| Compound | System | Method | Remark | log10 of the attempt frequency for reaction from the adsorbed state in s⁻¹ at 250 °C | log10[k(250 °C)/s⁻¹] for the adsorbed precursor state reacting |
|---|---|---|---|---|---|
| methylated amorphous SiO2 (a model of SiOCH), with 2.8 Si-CH3 and 1.4 OH per nm² | reaction [C2H3O2]* + Ru(dmbd)(CO)3 → [C2H3O2]Ru(dmbd)(CO)2* + CO (Ru(dmbd)(CO)3 = tricarbonyl(2,3-dimethylbutadiene)ruthenium) at a full inhibitor layer of acetic acid (bound by AcOH + OH* → C2H3O2* + H2O; 0.7 per nm²), 1.45 nm² cell, gas at 10 Pa | transition-state theory on r2SCAN+rVV10 | not checked against measurements; from a constrained structure, not a true saddle; one patch of a glass that a learned potential made; the slab may have a lower form; with estimated vibrations | 11.9 | -6.2 |